Computed values

We ran hybrid DFT (HSE06) on AlS [P2/m] and found that its computed E$_g$ (direct) is 2.68 eV.
We ran hybrid DFT (HSE06) on BaHCl [P4/nmm] and found that its computed E$_g$ (direct) is 4.44 eV and its computed fundamental gap including spin–orbit effects is 4.44 eV.